Computed values

crystal & space group & theory & average volume per atom [Å^3/atom] \\
\hline
Fr2NaInBi2 intermetallic & No. 72 & r2SCAN+rVV10 & 42 \\
SrCa3Cu intermetallic & No. 221 & r²SCAN & 39 \\
Ac2GeBr2 & No. 164 & r2SCAN+rVV10 & 36 \\
La4MgZn2Al & R-3m & r²SCAN & 28 \\